Crystal; System; Theory; Remark; Vacuum-referenced VBM of the slab's upper half [eV]; Lowest unoccupied eigenvalue of the upper half of the slab, aligned to the vacuum level [eV]
initially bare InP(110), after adsorbing 4.1 Cl per nm²; 1.47 nm² cell; r2SCAN+rVV10; "a rebuilt layer, which a real surface needn't reach; this method missed its lab check on level shifts"; -6.67; -5.25